First-principles data

## Sc2S3 (C2/m)
HSE06 hybrid DFT results
average S-site bond length (first coordination sphere): 2.595 angstrom